Simulation summary

1. GaAlSb2 [P-4m2], Mo_Ga, an ordered alloy: DD-RSH-CAM emission bandwidth at 300 K for electron capture by a center of charge +1 0.22 eV
2. Cd [P63/mmc], brittle cleavage parallel to the (10-10) crystallographic plane, cut between atomic planes 1.71 Å apart: r²SCAN rigid decohesion energy at an opening of 1.05 Å 0.793 J m-2, rigid decohesion energy at an opening of 1.4 Å 0.981 J m-2, rigid decohesion energy at an opening of 1.9 Å 1.150 J m-2, rigid decohesion energy at an opening of 2.6 Å 1.275 J m-2, rigid decohesion energy at an opening of 3.6 Å 1.347 J m-2, unrelaxed cleavage energy at full separation 1.374 J m-2
3. h-BN [P63/mmc], H_i-Mg_B pair, at the measured lattice, charge -1, spin 1/2, about Cs symmetry, nucleus: Mg with 4 N at 1.95 to 2.25 Å and 1 H at 2.07 Å, part of the defect, 2.36 Å from the atom with the most spin: DD-PBE0 on HSE06 geometries (remark: this charge is never the stable one) ²⁵Mg NQCC 16.4 MHz, local spin population from Voronoi analysis 0.182 electrons
4. GaF3(01-12) + 1 GaF3 unit, reaction Ga* + 3 F* + 2 HNMe2(g) → GaF(NMe2)2(g) + 2 HF(g) at the added Ga atom (originally bonded to 6 F), 2.01 nm² cell: HSE06-D3(BJ)//r2SCAN+rVV10 (remark: r2SCAN+rVV10 missed its lab check on which materials etch) energy of the overall reaction per atom removed 3.16 eV
5. amorphous indium gallium zinc oxide with an atomic ratio of In:Ga:Zn = 3:1:2, In atom (bonded to 6 O; 3.62 Å from the defect) at interstitial H (charge -1; as a hydroxyl; nearest metals Zn at 2.4 Å, Zn at 2.5 Å, Ga at 2.9 Å, Ga at 3.2 Å and In at 3.3 Å): HSE06 on r2SCAN geometries (remark: such values missed their lab check, which had only other elements; a learned potential made the glass; it may ionize in a larger cell; metals trap two of the electrons, and in HSE06 such forms are almost never as stable as charge +1; includes a lasting rearrangement of the glass; the sign means little, as η is near 1) C_Q(¹¹⁵In) 58 MHz
6. c(4×4)β reconstruction of clean AlAs(001), reaction PH2C(CH3)3(g) → PHC(CH3)3* + H* (dissociative adsorption) at the two atoms of one dimer (bare As and bare As), the dimer is the middle one of its block, 1.28 nm² cell: r2SCAN+rVV10 change in outward dipole moment per cell from the initial surface to the transition state 0.62 e Å, q_Hirshfeld(reacting P) at the TS 0.08 e, q_Hirshfeld(reacting H) at the TS -0.01 e
7. zinc-blende GaP, As_Ga, net spin 1 μB at charge +1 and 0 μB at charge 0: r2SCAN + one-dimensional multiphonon theory with HSE06 coupling (remark: other routes probably dominate; such values missed their lab check badly, and real capture can be far faster) direct non-radiative multiphonon capture cross-section for holes at 300 K, defect initially in charge state 0 1.4e-24 cm²
8. Co [Fm-3m], (775) face, unreconstructed, vicinal to (111): LDA on rescaled PBEsol geometries (remark: not checked against measurements) surface formation energy 2.9 J m-2; vs lab value: Co (Fm-3m): mean surface energy 2.282 J/m² (high temperature, near melting point)
9. octafluorocyclobutane adsorbed on bare GaN(10-10), coverage 1.01 per nm², intact: ωB97M-V//r2SCAN+rVV10 (remark: not checked against measurements) electronic adsorption energy ΔE_ads, exothermic negative -0.58 eV
10. diamond cubic Si [Fd-3m], vanadium at an interstitial site neighboring a substitutional Au impurity, net spin 2 μB at charge 0 and 3 μB at charge -1: HSE06 (remark: from an extrapolated curve; such barriers missed their lab check, and real ones can be far lower) classical barrier for electron capture at charge state 0 (configuration-coordinate diagram) 0.19 eV
11. amorphous Ga-Zn oxide (Ga:Zn = 5:1), Ga atom (bonded to 4 O; 3.65 Å from the defect) at an O vacancy (charge 0; the missing O was bonded to 2 Ga and 1 Zn; nearest metals Zn at 1.6 Å, Ga at 1.7 Å, Ga at 1.7 Å, Ga at 3.2 Å and Ga at 3.7 Å): r²SCAN (remark: such values missed their lab check; a learned potential made the glass) ⁷¹Ga quadrupole coupling constant (C_Q) 14.6 MHz, electric field gradient asymmetry parameter 0.83
12. gaseous Ni(vtms)(CO)3, name: tricarbonyl(vinyltrimethylsilane)nickel: binary-encounter-Bethe (BEB) theory on Hartree-Fock orbitals with an ωB97M-V threshold (remark: not checked against measurements; its ionization threshold is unsure) peak electron-impact total ionization cross section (TICS) 25.6 Å², electron energy E_max at peak ionization cross section 91 eV
13. bare Cu(111) slab, surface Cu atom (bonded to 9 Cu, and to W of the adsorbate; 0.1 Å below the adsorbate-free surface's top heavy atom) beside the adsorbed product of the step WCl4* → WCl3* + Cl* (earlier: WCl5 dissociates at its bond to Cl), coverage 1.14 per nm²: RPBE ΔSCF on r2SCAN+rVV10 geometries (remark: its lab check passed, but had no case like this; the product may have lower forms) binding energy of the Cu 2p3/2 photoemission line (zero at the Fermi level, calibrated using one measured line) 932.97 eV, copper 2p3/2 core-electron binding energy shift (ΔCEBE) from the same level in the substrate 0.16 eV
14. bare Si0.5Ge0.5(100), with buckled dimers (p(2×2)), O atom (in CO; bonded to C) of reacted Mo(CO)6 (split into C5MoO5 (on Ge and Si) and CO (on Si)), coverage 0.82 per nm²: r2SCAN on r2SCAN+rVV10 geometries (remark: one random arrangement of the alloy; other products may be lower) ground-state Bader charge of O -1.08 e
15. Pd adatom on free-standing monolayer GaS: HSE06 (remark: such sites, shapes and spins missed their lab check) μ_spin, net, at charge +1 1 μB, distance from Pd to the nearest S atom, charge state q = +1 2.41 Å, z(Pd) − z(outer atomic plane), charge state q = +1 1.65 Å, Bader (QTAIM) charge of the Pd atom, q = +1 0.45 e, μ_spin, net, at charge 0 0.0 μB, distance from Pd to the nearest S atom, charge state q = 0 2.34 Å
16. β-Si3N4(0001) slab covered with 6.0 F/nm² and 6.0 NH/nm², etch step (*N)2(*NH)SiF + HF(g) → (*N)(*NH)SiF2 + *NH (HF breaking the Si-N back bond (to *N)), 1.50 nm² cell: transition-state theory on HSE06-D3(BJ)//r2SCAN+rVV10 with a CCSD(T) cluster correction (remark: r2SCAN+rVV10 missed its lab check on barriers) log10 of the reaction rate per free site in s⁻¹ from the gas phase at 1 Torr and 25 °C -17.2, log10 of the reaction rate per free site in s⁻¹ from the gas phase at 1 Torr and 250 °C -9.0, log10 of the reaction rate per free site in s⁻¹ from the gas phase at 1 Torr and 600 °C -4.5
17. amorphous Hf2Si2O5N2 network, reaction Si-O + NH3 → Si-NH2 + H-O of one molecule with one Si-O bond, at one 1.61 Å bond picked for a low transition state, with the attacked Si bonded to 3 O and 1 N, and the leaving O to 1 Si and 1 Hf at an angle of 166° to the bond: transition-state theory on r2SCAN+rVV10 (remark: not checked against measurements; a learned potential made the glass; other bonds change too; the highest of 2 saddles; includes the molecule's move from another atom, where it may react more easily; the attacked bond doesn't fully break; a higher saddle may lie on the way; no tunnelling or back reaction) lg A at 25 °C (prefactor A in s⁻¹, incl. ZPVE contribution) 13.7, lg A at 400 °C (prefactor A in s⁻¹, incl. ZPVE contribution) 13.2, lg A at 900 °C (prefactor A in s⁻¹, incl. ZPVE contribution) 13.0
18. an O vacancy near the interface of amorphous SiO2 on monolayer MoS2, 3.2 Å into the amorphous SiO2 from interface 2, at a site bonded to 2 Si, Fermi level at the VBM of monolayer MoS2, against O2 molecules: HISS (remark: one site in one model; not converged with the cell's size; not checked against measurements) defect formation energy in charge state +2 7.06 eV
19. bimolecular gas-phase exchange Zr(CH3)Cl3 + Al(CH3)3 → Zr(CH3)2Cl2 + Al(CH3)2Cl: CCSD(T)//ωB97X-D3(BJ) (remark: not checked against measurements) enthalpy change from reactants to products at 298 K 27.1 kJ/mol
20. reaction Ru(tmm)(CO)3* → Ru(CO)3* + tmm* on Al-terminated RuAl(100) precovered with 3.1 CH3CH(CH2)CH3 per nm², 1.61 nm² cell, tmm: trimethylenemethane: rev-vdW-DF2 (remark: this method missed its lab check on clean surfaces' barriers; only an estimate, as no saddle converged) activation barrier relative to the adsorbed reactant 2.87 eV, transition-state energy relative to the gas-phase reactant 1.88 eV
21. Si3H8 adsorbed on Si-terminated IrSi(011) (axes b < a < c) precovered with 2.5 CH2CHCH2 per nm², 1.57 nm² cell: RPBE//rev-vdW-DF2 (remark: the same calculation in rev-vdW-DF2 missed its lab check on clean surfaces; it may split as it lands; an adsorbed state may be short-lived; it binds differently on the clean surface) ΔE_ads relative to the clean surface (positive = weaker adsorption) -0.08 eV
22. H-passivated GaN(0001) (2×2) surface with N adatoms, neutral P atom on N's site, 1.05 nm² cell: HSE06-D3(BJ)//r2SCAN+rVV10 (remark: r2SCAN+rVV10 missed its lab check) energy change on moving the atom from the sixth atomic layer into an adatom's place, negative if favourable -2.20 eV, E_seg (layer 6 → layer 2), negative if favorable -3.19 eV, fourth-layer segregation energy, referenced to the sixth layer, negative if favourable -0.25 eV
23. amorphous gallium-zinc oxide (1:1 Ga:Zn), O atom (bonded to 2 Ga and 2 Zn; to 2 Ga and 1 Zn without the defect; 3.11 Å from the defect) at interstitial H (charge +1; as a hydroxyl; nearest metals Zn at 2.2 Å, Zn at 2.5 Å, Ga at 2.7 Å, Zn at 2.7 Å and Ga at 2.8 Å): r²SCAN (remark: such values missed their lab check; a learned potential made the glass; includes a lasting rearrangement of the glass) ¹⁷O quadrupolar coupling constant C_Q 4.10 MHz, electric field gradient asymmetry parameter 0.48
24. oxygen vacancy containing two hydrogen atoms, low-density amorphous InGaZnO4, 4.75 g/cc: DD-PBE0 (remark: a learned potential made the glass; not checked against measurements) standard deviation over sites of the lowest single-hop migration barrier for H moving between metal atoms, charge state 0 0.27 eV